Compound  Case  Theory  Remark  Ground-state intrinsic atomic orbital charge q_IAO of O [e]
SiO2 layer on the (110) surface of silicon  O atom (bonded to 2 Si at 1.63 to 1.65 Å with an angle of 124°; 2.6 Å from the defect's centre; 5.9 Å into the amorphous SiO2 from the interface) at an O vacancy (charge 0; 3.4 Å into the amorphous SiO2 from the interface) in a stack  DFT-HSE06  one small model of the interface  -0.92